DFT results

We ran LAK with a full core hole on r²SCAN geometries on an O atom (neighbours Ga at 1.92 Å (which has 5 O), In at 2.06 Å (6 O), In at 2.13 Å (6 O)) in In-Ga-O in the amorphous phase (In:Ga at. ratio 2:1) (quenched sample no. 3, free of defects, convolved with a 1 eV broadening function, energies calibrated on the observed peak of ZnO) (remark: such values missed their lab check; a learned potential made the glass) and found that its onset of the O K-edge absorption (where the cross-section reaches 0.25 Mb) is 531.36 eV, its centroid of the O K-edge absorption (over 528 to 548 eV) is 539.01 eV, its peak energy of the O K-edge absorption (1st of 3 peaks) is 534.5 eV, its peak energy of the O K-edge absorption (2nd of 3 peaks) is 539.9 eV and its peak energy of the O K-edge absorption (3rd of 3 peaks) is 544.3 eV.
We ran LAK with a full core hole on r²SCAN geometries on an O atom (neighbours Zn at 1.96 Å (which has 4 O), Zn at 2.05 Å (4 O), Zn at 2.09 Å (4 O), In at 2.16 Å (6 O)) in amorphous In-Zn oxide (In:Zn = 1:3) (defect-free, quenched sample 6, 1 eV broadening, energy scale calibrated to ZnO's measured peak) (remark: such values missed their lab check; a learned potential made the glass) and found that its onset of the O K-edge absorption (where the cross-section reaches 0.25 Mb) is 531.72 eV, its centroid of the O K-edge absorption (over 528 to 548 eV) is 538.37 eV, its peak energy of the O K-edge absorption (1st of 3 peaks) is 534.2 eV, its peak energy of the O K-edge absorption (2nd of 3 peaks) is 538.9 eV and its peak energy of the O K-edge absorption (3rd of 3 peaks) is 542.6 eV.
We ran r²SCAN with half a core hole on an O atom (of a hydroxyl; neighbours Ga at 1.87 Å (which has 4 O), In at 2.17 Å (6 O); H at 0.983 Å; 0.98 Å from the defect) at interstitial H (charge +1; as a hydroxyl; nearest metals Ga at 2.3 Å, In at 2.6 Å, In at 2.8 Å, Ga at 3.1 Å and In at 3.2 Å) in amorphous In-Ga-Zn oxide (In:Ga:Zn = 2:1:1) (1 eV broadening, energy scale calibrated to ZnO's measured peak) (remark: such values missed their lab check; a learned potential made the glass; includes a lasting rearrangement of the glass) and found that its onset of the O K-edge absorption (where the cross-section reaches 0.25 Mb) is 534.09 eV, its centroid of the O K-edge absorption (over 528 to 548 eV) is 540.21 eV, its peak energy of the O K-edge absorption (1st of 2 peaks) is 539.0 eV and its peak energy of the O K-edge absorption (2nd of 2 peaks) is 540.9 eV.
We ran r²SCAN with half a core hole on an O atom (neighbours Zn at 1.96 Å (which has 4 O), Zn at 1.97 Å (4 O), Zn at 2.02 Å (4 O), Zn at 2.07 Å (4 O)) in Ga-Zn-O in the amorphous phase (Ga:Zn at. ratio 1:5) (quenched sample no. 4, free of defects, convolved with a 1 eV broadening function, energies calibrated on the observed peak of ZnO) (remark: such values missed their lab check; a learned potential made the glass) and found that its onset of the O K-edge absorption (where the cross-section reaches 0.25 Mb) is 532.18 eV, its centroid of the O K-edge absorption (over 528 to 548 eV) is 538.64 eV, its peak energy of the O K-edge absorption (1st of 3 peaks) is 535.2 eV, its peak energy of the O K-edge absorption (2nd of 3 peaks) is 537.0 eV and its peak energy of the O K-edge absorption (3rd of 3 peaks) is 542.0 eV.
We ran LAK with a full core hole on r²SCAN geometries on an O atom (neighbours In at 2.07 Å (which has 6 O), In at 2.09 Å (5 O), In at 2.11 Å (6 O)) in In-Zn-O in the amorphous phase (In:Zn at. ratio 2:1) (quenched sample no. 2, free of defects, convolved with a 1 eV broadening function, energies calibrated on the observed peak of ZnO) (remark: such values missed their lab check; a learned potential made the glass) and found that its onset of the O K-edge absorption (where the cross-section reaches 0.25 Mb) is 531.11 eV, its centroid of the O K-edge absorption (over 528 to 548 eV) is 538.40 eV, its peak energy of the O K-edge absorption (1st of 4 peaks) is 533.0 eV, its peak energy of the O K-edge absorption (2nd of 4 peaks) is 536.0 eV, its peak energy of the O K-edge absorption (3rd of 4 peaks) is 539.3 eV and its peak energy of the O K-edge absorption (4th of 4 peaks) is 541.1 eV.
When an O atom (neighbours Ga at 1.84 Å (which has 4 O), Ga at 1.88 Å (4 O), Zn at 2.06 Å (4 O), Zn at 2.44 Å (4 O)) in amorphous In-Ga-Zn oxide (In:Ga:Zn = 1:1:2) (defect-free, quenched sample 5, 1 eV broadening, energy scale calibrated to ZnO's measured peak) is calculated with r²SCAN with a full core hole (remark: such values missed their lab check; a learned potential made the glass), the onset of the O K-edge absorption (where the cross-section reaches 0.25 Mb) is 532.99 eV, the centroid of the O K-edge absorption (over 528 to 548 eV) is 538.47 eV and the peak energy of the O K-edge absorption (the only peak) is 535.2 eV.
When an O atom (neighbours Ga at 1.83 Å (which has 4 O), Zn at 1.92 Å (3 O), Zn at 2.04 Å (4 O)) in low-density non-crystalline InGaZnO4 (mass density 5.24 g/cm³) (quenched sample no. 6, free of defects, convolved with a 1 eV broadening function, energies calibrated on the observed peak of ZnO) is calculated with r²SCAN with half a core hole (remark: such values missed their lab check; a learned potential made the glass), the onset of the O K-edge absorption (where the cross-section reaches 0.25 Mb) is 532.08 eV, the centroid of the O K-edge absorption (over 528 to 548 eV) is 539.02 eV, the peak energy of the O K-edge absorption (1st of 2 peaks) is 534.5 eV and the peak energy of the O K-edge absorption (2nd of 2 peaks) is 542.0 eV.
When an O atom (neighbours In at 2.05 Å (which has 5 O), In at 2.09 Å (6 O), In at 2.10 Å (4 O); 2.18 Å from the defect) at an O vacancy (charge +2; the missing O was bonded to 4 In; nearest metals In at 2.2 Å, In at 2.4 Å, In at 2.7 Å, In at 2.8 Å and In at 3.5 Å) in amorphous InGaZnO_x (In/Ga/Zn molar ratio 10/1/1) (broadening of 1 eV, energy axis shifted so the ZnO peak matches experiment) is calculated with r²SCAN with a full core hole (remark: such values missed their lab check; a learned potential made the glass), the onset of the O K-edge absorption (where the cross-section reaches 0.25 Mb) is 530.81 eV, the centroid of the O K-edge absorption (over 528 to 548 eV) is 538.74 eV, the peak energy of the O K-edge absorption (1st of 5 peaks) is 531.9 eV, the peak energy of the O K-edge absorption (2nd of 5 peaks) is 536.5 eV, the peak energy of the O K-edge absorption (3rd of 5 peaks) is 538.8 eV and the peak energy of the O K-edge absorption (4th of 5 peaks) is 543.6 eV.
We ran r²SCAN with half a core hole on an O atom (neighbours Ga at 1.83 Å (which has 4 O), Zn at 1.89 Å (5 O), In at 2.16 Å (5 O); 2.97 Å from the defect) at an O vacancy (charge 0; the missing O was bonded to 2 In and 1 Ga; nearest metals Ga at 1.5 Å, In at 2.4 Å, In at 2.5 Å, Zn at 2.9 Å and Ga at 2.9 Å) in amorphous InGaZnO_x (In/Ga/Zn molar ratio 2/3/1) (broadening of 1 eV, energy axis shifted so the ZnO peak matches experiment) (remark: such values missed their lab check; a learned potential made the glass) and found that its onset of the O K-edge absorption (where the cross-section reaches 0.25 Mb) is 531.92 eV, its centroid of the O K-edge absorption (over 528 to 548 eV) is 538.62 eV, its peak energy of the O K-edge absorption (1st of 3 peaks) is 535.5 eV, its peak energy of the O K-edge absorption (2nd of 3 peaks) is 537.6 eV and its peak energy of the O K-edge absorption (3rd of 3 peaks) is 540.0 eV.
We ran r²SCAN with half a core hole on an O atom (of a hydroxyl; neighbours Ga at 1.85 Å (which has 4 O), Ga at 1.88 Å (4 O); H at 1.028 Å; 1.03 Å from the defect) at interstitial H (charge +1; as a hydroxyl; nearest metals Ga at 2.4 Å, Ga at 2.5 Å, Ga at 2.5 Å, Zn at 2.6 Å and Zn at 2.7 Å) in Ga-Zn-O in the amorphous phase (Ga:Zn at. ratio 1:1) (broadening of 1 eV, energy axis shifted so the ZnO peak matches experiment) (remark: such values missed their lab check; a learned potential made the glass) and found that its onset of the O K-edge absorption (where the cross-section reaches 0.25 Mb) is 534.37 eV, its centroid of the O K-edge absorption (over 528 to 548 eV) is 540.56 eV, its peak energy of the O K-edge absorption (1st of 2 peaks) is 538.6 eV and its peak energy of the O K-edge absorption (2nd of 2 peaks) is 541.5 eV.
We ran LAK with a full core hole on r²SCAN geometries on an O atom (neighbours Ga at 1.86 Å (which has 4 O), Ga at 1.87 Å (4 O), Ga at 2.13 Å (5 O)) in In-Ga-O in the amorphous phase (In:Ga at. ratio 1:5) (quenched sample no. 3, free of defects, convolved with a 1 eV broadening function, energies calibrated on the observed peak of ZnO) (remark: such values missed their lab check; a learned potential made the glass) and found that its onset of the O K-edge absorption (where the cross-section reaches 0.25 Mb) is 532.31 eV, its centroid of the O K-edge absorption (over 528 to 548 eV) is 538.70 eV, its peak energy of the O K-edge absorption (1st of 4 peaks) is 534.4 eV, its peak energy of the O K-edge absorption (2nd of 4 peaks) is 536.9 eV, its peak energy of the O K-edge absorption (3rd of 4 peaks) is 538.6 eV and its peak energy of the O K-edge absorption (4th of 4 peaks) is 540.0 eV.
We ran r²SCAN with half a core hole on an O atom (neighbours Ga at 1.84 Å (which has 4 O), Ga at 2.01 Å (4 O), Zn at 2.05 Å (5 O), Ga at 2.23 Å (5 O); 2.58 Å from the defect) at an O vacancy (charge +2; the missing O was bonded to 3 Ga; nearest metals Ga at 2.1 Å, Ga at 2.6 Å, Ga at 2.7 Å, Ga at 2.9 Å and Ga at 3.8 Å) in Ga-Zn-O in the amorphous phase (Ga:Zn at. ratio 5:1) (broadening of 1 eV, energy axis shifted so the ZnO peak matches experiment) (remark: such values missed their lab check; a learned potential made the glass; includes a lasting rearrangement of the glass) and found that its onset of the O K-edge absorption (where the cross-section reaches 0.25 Mb) is 532.17 eV, its centroid of the O K-edge absorption (over 528 to 548 eV) is 538.98 eV, its peak energy of the O K-edge absorption (1st of 3 peaks) is 535.0 eV, its peak energy of the O K-edge absorption (2nd of 3 peaks) is 537.5 eV and its peak energy of the O K-edge absorption (3rd of 3 peaks) is 539.3 eV.
We ran LAK with a full core hole on r²SCAN geometries on an O atom (neighbours Ga at 1.83 Å (which has 4 O), Ga at 2.04 Å (5 O), Ga at 2.06 Å (5 O), Ga at 2.10 Å (5 O)) in amorphous In-Ga oxide (In:Ga = 1:2) (defect-free, quenched sample 8, 1 eV broadening, energy scale calibrated to ZnO's measured peak) (remark: such values missed their lab check; a learned potential made the glass) and found that its onset of the O K-edge absorption (where the cross-section reaches 0.25 Mb) is 532.91 eV, its centroid of the O K-edge absorption (over 528 to 548 eV) is 539.04 eV, its peak energy of the O K-edge absorption (1st of 2 peaks) is 534.7 eV and its peak energy of the O K-edge absorption (2nd of 2 peaks) is 539.4 eV.
We ran r²SCAN with a full core hole on the O atom (of those within 4 Å) whose 1s level changes most at an O vacancy (charge 0) in amorphous InGaZnO_x (In/Ga/Zn molar ratio 1/4/1) (remark: such values missed their lab check; a learned potential made the glass; some sites may ionize in a larger cell; some sites include a lasting rearrangement of the glass) and found that its onset of the O K-edge absorption (where the cross-section reaches 0.25 Mb, with 1 eV broadening, calibrated to ZnO's measured peak, mean over 32 sites) is 532.13 eV, its onset of the O K-edge absorption (where the cross-section reaches 0.25 Mb, with 1 eV broadening, calibrated to ZnO's measured peak, lowest of 32 sites) is 531.32 eV, its onset of the O K-edge absorption (where the cross-section reaches 0.25 Mb, with 1 eV broadening, calibrated to ZnO's measured peak, highest of 32 sites) is 533.22 eV, its scatter (1σ) of the onset of the O K-edge absorption (over 32 sites) is 0.47 eV, its onset of the O K-edge absorption (where the cross-section reaches 0.25 Mb, with 1 eV broadening, calibrated to ZnO's measured peak, mean over the 8 sites where it's bonded to 3 Ga) is 532.58 eV and its onset of the O K-edge absorption (where the cross-section reaches 0.25 Mb, with 1 eV broadening, calibrated to ZnO's measured peak, mean over the 8 sites where it's bonded to 1 In and 2 Ga) is 532.09 eV.
When an O atom (neighbours Ga at 1.86 Å (which has 4 O), Ga at 1.89 Å (5 O), Ga at 1.92 Å (4 O)) in amorphous Ga2O3 (quenched sample no. 7, free of defects, convolved with a 1 eV broadening function, energies calibrated on the observed peak of ZnO) is calculated with r²SCAN with a full core hole (remark: such values missed their lab check; a learned potential made the glass), the onset of the O K-edge absorption (where the cross-section reaches 0.25 Mb) is 532.98 eV, the centroid of the O K-edge absorption (over 528 to 548 eV) is 538.62 eV, the peak energy of the O K-edge absorption (1st of 2 peaks) is 534.5 eV and the peak energy of the O K-edge absorption (2nd of 2 peaks) is 541.0 eV.
When an O atom (neighbours In at 2.01 Å (which has 4 O), Zn at 2.01 Å (4 O), Zn at 2.12 Å (4 O), Zn at 2.27 Å (4 O); 2.29 Å from the defect) at an O vacancy (charge 0; the missing O was bonded to 1 In and 3 Zn; nearest metals Zn at 1.7 Å, Zn at 1.9 Å, Zn at 2.0 Å, In at 2.6 Å and Zn at 3.1 Å) in In-Zn-O in the amorphous phase (In:Zn at. ratio 1:5) (broadening of 1 eV, energy axis shifted so the ZnO peak matches experiment) is calculated with LAK with a full core hole on r²SCAN geometries (remark: such values missed their lab check; a learned potential made the glass; it may ionize in a larger cell), the onset of the O K-edge absorption (where the cross-section reaches 0.25 Mb) is 530.47 eV, the centroid of the O K-edge absorption (over 528 to 548 eV) is 538.20 eV, the peak energy of the O K-edge absorption (1st of 4 peaks) is 531.2 eV, the peak energy of the O K-edge absorption (2nd of 4 peaks) is 534.0 eV, the peak energy of the O K-edge absorption (3rd of 4 peaks) is 537.2 eV and the peak energy of the O K-edge absorption (4th of 4 peaks) is 540.6 eV.